| crystal | case | functional | remark | isotropic hyperfine interaction with the oxygen-17 nucleus [MHz] | axial component of the ¹⁷O hyperfine tensor, (A∥ − A_iso)/2 [MHz] |
|---|---|---|---|---|---|
| m-ZrO2 | Pt incorporated on the Zr sublattice (Pt_Zr), charge +2, spin 1, about C1 symmetry, nucleus: O with 1 Pt at 1.98 Å and 3 Zr at 2.24 to 2.45 Å, 2.94 Å from the atom with the most spin | r2SCAN on HSE06 geometries | a lower, rearranged state exists; in a test radical the isotropic part was over 25% off the all-electron value | -8.43 | -10.2 |